Formula & Symmetry & System & Functional & Remark & Result \\
\hline
gaseous Ge(NCO)4 & - & name: tetrakis(isocyanato)germane & ωB97M-V//ωB97X-D3(BJ) & - & cation relaxation energy (E_relaxed − E_neutral geometry) -0.57 eV \\
gaseous Pt(CO)2 & - & - & PBE0-D3(BJ) & - & molecular dipole moment 0.38 D; E_HOMO -7.29 eV; calculated HOMO-LUMO energy gap 4.71 eV; zero-point vibrational energy 41.8 kJ mol⁻¹; S°(298 K) 317 J/(mol K); harmonic wavenumber of the strongest infrared band 2138 1/cm \\
the reaction CHOH* → CH* + OH* on Al/Rh-terminated RhAl(110) & - & - & optB88-vdW//rev-vdW-DF2 & the same calculation in rev-vdW-DF2 missed its lab check & barrier height from the adsorbed reactant to the transition state 0.27 eV \\
wurtzite GaN & P63mc & interstitial Ga, in its lowest form at each charge & r2SCAN & not checked against measurements & relaxation volume in charge state +3 with the Fermi level at the valence band maximum 16.1 Å3; Ω_rel for q = +3 with E_F at the conduction-band minimum 33.2 Å3; linear strain dependence of the formation energy under in-plane biaxial tension on (001), defect charge +3, Fermi level pinned at the valence band edge -394 meV/%; slope of defect formation energy vs. tensile strain, uniaxial stress along [100], charge +3, Fermi level at the valence band edge -133 meV/% \\
a regular Si-O bond near the interface of amorphous ZrO2 on amorphous SiO2 & - & 1.4 Å into the amorphous SiO2 from interface 1, total charge 0, reaction: Si-O + H2 → Si-H + H-O & r2SCAN+rVV10 & one path at one site in one model; the products have a lower arrangement; not checked against measurements & reverse activation energy 0.99 eV; reaction energy 2.96 eV \\
Ir(111)-(2×2) with 0.25 ML of O in fcc sites & - & Cl atom (in Cl2P; bonded to P) of reacted PCl3 (split into Cl2P (on Ir and O) and Cl (on Ir)), at a coverage of 0.98/nm² & RPBE ΔSCF on r2SCAN+rVV10 geometries & not checked against measurements; other products may be lower & Cl 2p3/2 core-level shift (CLS) from Cl bound to P in gas-phase PCl3 after conversion to the vacuum scale by adding the adsorbate-free surface's work function -1.79 eV \\
aluminum substituted for tungsten in a stack of amorphous HfO2 sandwiched between W(110) electrodes with 6.2 extra oxygen atoms per square nanometer & - & outermost electrode layer at interface 1, site coordinated by 2 O + 6 W, 8.8×10¹³ cm⁻² & r2SCAN & one site in one model & nearest-neighbor distance of the Al atom, to O 1.82 Å; Bader charge on Al 1.84 e \\
silicon & - & Ca_i, energetically preferred configuration in each charge state & HSE06 & the spin is unsure & ΔE_f (q = 0) at a hydrostatic volume change ΔV/V_0 = -1.5% 170 meV; ΔE_f (q = 0) at a hydrostatic volume change ΔV/V_0 = +1.5% -165 meV \\
gas-phase dissociative electron attachment e⁻ + CuCl(SMe2) → CuCl⁻ + Me2S & - & - & PBE0-D3(BJ)//ωB97X-D3(BJ) & not checked against measurements & thermochemical threshold at 0 K 0.42 eV \\
clean TiN(100) surface & - & N atom (in N2; bonded to N) of reacted N2O (split into N2 (on Ti) and O (on Ti)), at a coverage of 0.86/nm² & r2SCAN ΔSCF on r2SCAN+rVV10 geometries & not checked against measurements; other products may be lower & N 1s XPS BE shift (ref. N bonded to N in N2O gas, adsorbate-free surface WF added) -6.01 eV; N 1s BE shift due to initial-state effects (reference: N attached to one N in an isolated N2O molecule, after addition of the work function of the surface without adsorbate) -0.53 eV; N 1s final-state shift with respect to N bound to N in gas-phase N2O after addition of the adsorbate-free substrate's work function -5.48 eV \\
reaction Sc(Me-amd)2* → Sc(Me-amd)* + Me-amd* on Al/Sc-terminated Al3Sc(111) & - & Me-amd: N,N'-dimethylacetamidinate & optB88-vdW//rev-vdW-DF2 & this method puts whole depositions too far uphill & reaction energy at infinite separation of the adsorbed species 0.62 eV \\
α-cristobalite SiO2(101) with 4.9 OCH3 per nm² & - & (dimethylamino)trimethylsilane adsorbed, 1.63 nm² cell & r2SCAN+rVV10 & a lower, reacted state exists & shortest C–H distance between the molecule and the surface (C in the molecule, H in the surface) 2.56 Å; net Bader charge of the adsorbed molecule 0.02 e \\
GaAs (F-43m) with O on 3.12% of the As sites (6.9×10²⁰ cm⁻³) & - & periodic array of neutral dopants, at the undoped r2SCAN lattice & r2SCAN & not checked against measurements & calculated strain-only band gap change ΔE_g on doping 0.111 eV \\
the gas-phase reaction Al(CH3)Br2 → AlBr2 + CH3 & - & - & r2SCAN-D4//PBE0-D3(BJ) & not checked against measurements & molar enthalpy of reaction at 298 K 315.6 kJ mol⁻¹ \\
N(CH3)2 adspecies on the Si termination of NiSi2(111) & - & - & r2SCAN+rVV10//rev-vdW-DF2 & the same calculation in rev-vdW-DF2 missed its lab check & formation energy (gas-phase references: CH4, NH3, H2) 1.00 eV \\
HfO2/SiO2 on Si(001) (model 2) & - & O atom (bonded to 1 Si at 1.64 Å and 2 Hf at 2.10 to 2.40 Å; 1.3 Å into the amorphous SiO2 from the SiO2/HfO2 interface nearest the channel's upper face) in a stack & r2SCAN ΔSCF on HSE06 geometries & atoms' shifts narrowly missed their lab check; one small model of the interface & ΔE_B(O 1s) relative to the average inside the amorphous SiO2 on the upper channel face -0.47 eV \\
the gas-phase dissociation EtCHO⁺ → CH3CHCHO⁺ + H & - & parent molecule: propanal & ωB97M-V//ωB97X-D3(BJ) & not checked against measurements & dissociation energy D_0 2.60 eV \\
Y-doped layered hexagonal GaN (8.33% of cation sites, layers held flat) & - & in-plane lattice fixed to that of wurtzite (0001) at +2% biaxial strain, one Ga44Y4N48 special quasirandom structure & r2SCAN & the same calculation in HSE06 missed its lab check & calculated band gap (counting any defect levels) 1.92 eV \\
Cl substituting for Ni at the coincidence interface of Si-terminated NiSi2(111) with Ti-terminated TiN(111) & - & one solute atom per 0.88 nm², matched at 7:12 surface cells, rotated by 10.9°, TiN strained by -2.8% and -2.8% & PBEsol & the same calculation in r2SCAN missed its lab check; an idealized interface, with no sites tried inside the TiN; the conductor would break within itself first & effect of solute on work of separation, per solute atom, Rice-Wang (positive = cohesion-enhancing, negative = embrittling), TiN-side fracture surface carrying the solute -3.62 eV \\
amorphous InGaZnO4 of low density (5.24 g/cm³) & - & O atom (bonded to 2 In and 1 Zn; 3.19 Å from the defect) at interstitial H (charge -1; as H on metal; nearest metals Ga at 1.5 Å, Zn at 2.7 Å, Ga at 2.8 Å, Ga at 3.0 Å and In at 3.0 Å) & HSE06 on r2SCAN geometries & such values missed their lab check; a learned potential made the glass; usually not the lowest form at this charge & ¹⁷O quadrupole coupling constant (C_Q) 4.85 MHz \\
NiSi & Pnma & MnP-type structure, axes b < a < c, in tension along [100], other stresses relaxed & r2SCAN & past the peak, where the crystal may have given way & transverse strain perpendicular to the loading direction and to [010] at 4.4% tensile strain 1.2 % \\
gaseous triethoxoantimony (Sb(OEt)3) & - & C atom (bonded to 3 H and C; one of 3 alike), isolated molecule & PBEsol ΔSCF on r2SCAN+rVV10 geometries & its lab check passed, but lacked some of these elements & C 1s binding energy (referenced to the vacuum level, calibrated to one measured line) 290.47 eV; carbon 1s core-electron binding energy shift (ΔCEBE) from C bonded to 4 H in gaseous CH4 -0.37 eV \\
indium-doped 3C-SiC (F-43m) with [In_C] = 7.6×10²⁰ cm⁻³ (1.56% of that sublattice) & - & neutral dopants in a periodic supercell, undoped r2SCAN lattice parameters, without SOC & LAK on r2SCAN geometries & not checked against measurements & band velocity relative to the undoped band's (corrected for the array's band folding, valence band, at the level that one hole per dopant would reach) 0.86; retained spectral weight of the unfolded valence band at the energy corresponding to one hole per dopant 82 %; share of the band on In (valence band, at the level that one hole per dopant would reach) 0.6 %; share of the band on the replaced atom before doping (valence band, at the level that one hole per dopant would reach) 1.1 % \\
hydrogen–xenon neutral-atom pair in isolation & - & pair energy minus the sum of the isolated-atom energies, lowest state found & scalar-relativistic PBE0 & not checked against measurements & interaction energy at a separation of 0.05 Å 10035.5 eV; interaction energy at a separation of 0.07 Å 6262.9 eV; interaction energy at a separation of 0.1 Å 3635.2 eV; interaction energy at a separation of 0.125 Å 2519.9 eV; interaction energy at a separation of 0.15 Å 1847.1 eV; interaction energy at a separation of 0.2 Å 1109.6 eV \\